{"compound": "CaZn2AlSi", "space_group": "#119", "system": "neutral Zn antisite on the Si site, 25-site supercell, all Δμ = 0 relative to the elemental phases", "method": "DFT (PBEsol)", "defect formation energy [eV]": 0.0}
{"compound": "MnPt2Ag", "space_group": "P2/m", "method": "r2SCAN+rVV10", "density of states within about 0.4 eV of the Fermi level [states/eV per atom]": 0.473, "largest spin moment on one atom [μB]": 4.078}
{"compound": "La3Y2", "system": "thin film exposing the (10-11) face, ≈9-Å-thick layer, film plane {733} in the underlying cubic frame, outermost Y exchanged for Lu", "method": "hybrid DFT (HSE06)", "work function [eV]": 3.1}
{"compound": "hexagonal VSi2", "system": "(11-20) facet, thickness t = 5.3 Å", "method": "HISS", "calculated band gap [eV]": 0.0, "experimental value": "bulk VSi2 (P6222): band gap 0 eV (a metal, no gap)"}
{"compound": "KMnVF6", "space_group": "#149", "system": "(11-20) facet, thickness t = 5.5 Å", "method": "hybrid DFT (HSE06)", "net moment [μB/atom]": 0.8}
{"compound": "gamma-Nb5Si3", "system": "Bi-on-Si substitution, substitution level 1/12", "method": "DFT-LDA", "density of states within about 0.4 eV of the Fermi level [states/eV per atom]": 0.625}
{"compound": "V3Cr2Ru", "space_group": "#123", "system": "(101) facet, thickness t = 8.3 Å", "method": "hybrid DFT (HSE06)", "work function [eV]": 3.8}
{"compound": "AgAs2", "space_group": "#14", "system": "(001) facet, thickness t = 11.6 Å", "method": "DFT (r2SCAN)", "ionization energy [eV]": 4.9}
{"compound": "WFe4Al", "space_group": "#216", "system": "neutral Al antisite on the W site, 24-site supercell, all Δμ = 0 relative to the elemental phases", "method": "DFT (PBEsol)", "defect formation energy [eV]": -0.4}
{"compound": "Nb5SiAs2", "space_group": "#15", "method": "DFT (r2SCAN)", "density of states within about 0.4 eV of the Fermi level [states/eV per atom]": 0.518}
{"compound": "NaMgCuF6", "space_group": "#149", "method": "r2SCAN+rVV10", "largest spin moment on one atom [μB]": 1.230}
{"compound": "Ga2BN3", "space_group": "Amm2", "method": "GLLB-SC", "hole mass (harmonic mean over directions) [m_e]": 2.662}